Computed values

We ran rev-vdW-DF2 on the reaction TiI4* + Al* → TiI3* + AlI* on Al-terminated γ-TiAl(110) precovered with 17.5 Al per nm² (1.37 nm² cell) and found that its Ti-I distance in the transition state (breaking bond) is 3.58 Å, its I-Al distance in the transition state (forming bond) is 3.83 Å, its magnitude of the transition state's imaginary frequency (rigid slab) is 28 cm-1, its net Bader charge on the adsorbate in the transition state is -1.56 e and its zero-point correction to the forward barrier is -0.01 eV.